Compound & Space group & Case & Functional & Remark & Result \\
\hline
gas-phase reaction Hf(CH3)2Cp2 + SiH(OSiH3)3 → Hf(Si(OSiH3)3)(CH3)Cp2 + CH4 & - & second reactant: a molecular model of a hydride; surface modeled: silica & PBE0-D3(BJ)//ωB97X-D3(BJ) & not checked against measurements & ΔH‡ (298 K, singlet path, vs. separated reactants) 90.5 kJ mol⁻¹ \\
rhombohedral aluminum fluoride & - & silicon on the fluorine site (Si_F) & r2SCAN meta-GGA & - & d_min(Si–Al), q = 0 2.30 Å; Si displacement from the ideal lattice site, charge state 0 0.82 Å; d_min(Si–Al), q = -1 2.34 Å; Si displacement from the ideal lattice site, charge state -1 1.08 Å; d_min(Si–Al), q = -2 2.28 Å; Si displacement from the ideal lattice site, charge state -2 1.04 Å \\
isolated Ti adatom on an unsupported GaSe monolayer & - & - & dielectric-dependent range-separated hybrid r2SCAN & - & highest accessible stable charge state q 2 e; q_min (stable charge states) -1 e \\
an O vacancy holding one H in amorphous Ga-Zn oxide (Ga:Zn = 2:1) & - & Fermi level at the conduction band minimum, against ½O2 and ½H2 & HSE06 (relaxed in HSE06) & a learned potential made the glass; not checked against measurements & σ(E_f) over sites, q = +1 0.46 eV \\
hydroxylated monoclinic ZrO2 (-111) facet with 4.5 μ-OH groups per nm² & - & surface O atom (bonded to 3 Zr, and to Si of the adsorbate; 0.7 Å below the adsorbate-free surface's top heavy atom) beside reacted SiH2I2 (split into SiH2 (on O and Zr), I (on Zr) and I (with no bond to the surface)), coverage 0.75 × 10¹⁴ cm⁻² & r2SCAN on r2SCAN+rVV10 geometries & other products may be lower & Bader charge on O in the ground state -1.53 e; Bader charge of O with the core hole (hole charge included) -0.91 e \\
polar o-ZrO2 co-doped with cation-site Ga (12.5%) and anion-site F (6.25%) & - & zero pressure, single Zr28Ga4O60F4 SQS realization, lowest switching path found with all atoms free to move independently, 32 f.u. & r2SCAN+rVV10 & not checked against measurements; its saddle is one of uniform reversal & ΔE_sw (switching barrier) 38.6 meV per formula unit \\
gas-phase abstraction pathway from Ni(dmap)2 + H to Ni(CH3N(CH3)CH2C(CH3)O)(dmap) + H2 & - & dmap: 1-dimethylamino-2-propoxide & ωB97M-V//ωB97X-D3(BJ) & - & Eckart tunneling coefficient of the highest-lying transition state at 100 °C 1.1; Eckart tunneling coefficient of the highest-lying transition state at 200 °C 1.1; Eckart tunneling coefficient of the highest-lying transition state at 300 °C 1; Eckart tunneling coefficient of the highest-lying transition state at 400 °C 1 \\
the gas-phase dissociative ionization e⁻ + WO2Me → W(O)Me + O⁺ + 2 e⁻ & - & - & CCSD(T)//ωB97X-D3(BJ) & not checked against measurements; a large triples correction & 0 K thermochemical limit for the reaction 20.96 eV \\
amorphous In-Ga-Zn oxide (In:Ga:Zn = 1:3:6) & - & O atom (bonded to 2 Ga and 1 Zn at 1.82 to 2.04 Å) (the lower in coupling of 2 such), defect-free, quenched sample 1 & HSE06 on r2SCAN geometries & such values missed their lab check; a learned potential made the glass & ¹⁷O quadrupolar coupling constant C_Q 5.21 MHz \\
thermal ALD, film: RhAl, starting surface: RhAl(110), mixed Al/Rh termination, pulse sequence: RhF6, Al(C2H5)3 & - & doses: 10 Pa for 2 s then 100 Pa for 10 s, with 5 s purges & a mean-field microkinetic model on rev-vdW-DF2 (worse than guessing on published processes) & this model missed its lab check; saturation is unsure, as dense layers rebuild the surface; no growth of RhAl, with solid AlF3 favoured; that may be false, as this functional puts deposition too far uphill & net Al loading per cycle at T = 100 °C 0.00 atoms/nm²; net Rh loading per cycle at T = 100 °C 0.00 atoms/nm² \\
HfSi & Pnma & - & r2SCAN + defect scattering theory & not checked against measurements; this defect holds the excess only below a site fraction of about 3e-08 at 400 °C; only the initial slope, as a whole at.% may add far less; spin-orbit coupling would change it & Δρ_0 per at.% excess Si, Hf-vacancy-compensated, dilute limit 185 uOhm cm \\
Se vacancy with added 2 F near the interface of amorphous HfO2 on monolayer WSe2 & - & 1.6 Å from interface 1, on the WSe2 monolayer side & HSE06+D3(BJ) & one site in one model; this method missed its lab check & 0/-1 transition energy above the valence-band top of single-layer WSe2 0.99 eV; -1/-2 transition energy above the valence-band top of single-layer WSe2 1.58 eV \\
interstitial metal atom, Rh, in a-SiN:H with hydrogen concentration of 20 at.% & - & in the +1 charge state, mean over the most stable site of each cell & r2SCAN meta-GGA & this method missed its lab check; the glass is a bond-switching model & nearest-neighbor distance of Rh 1.55 Å \\
an N vacancy near the interface of Si3N4 on the polar faces of Al0.25Ga0.75N & - & 1.2 Å into the amorphous Si3N4 from interface 1, the metal face, (0001), of Al0.25Ga0.75N against Si3N4, at a site bonded to 1 Ga + 2 Si & HSE06 hybrid DFT & one site in one model; shallow levels aren't counted & equilibrium trap charge state with the Fermi level at E_v of Al0.25Ga0.75N 3 e; equilibrium charge state with E_F at the conduction band edge of Al0.25Ga0.75N -1 e \\
gas-phase dissociation MoCl(NCMe)2 → MoCl(NCMe) + MeCN & - & NCMe: acetonitrile & ωB97M-V//ωB97X-D3(BJ) & not checked against measurements; a ground state's spin is unsure & bond strength (BDE, 0 K) 0.34 eV \\
gas-phase dissociation GaBr3(NCMe)⁺ → GaBr3⁺ + MeCN & - & NCMe: acetonitrile & ωB97M-V//ωB97X-D3(BJ) & not checked against measurements & ΔE_diss(0 K) 2.05 eV \\